Computed values

SrSn (Cmcm), (010) surface, ending in Sr over Sn by r2SCAN meta-GGA → tensile surface stress averaged over directions 0.4 N/m
K2AuSb (Cmcm), (310) surface, ending in half a plane of K over Sb, half a plane of K and 2 Au, from the bulk band edges by r²SCAN+rVV10 → electron affinity 1.02 eV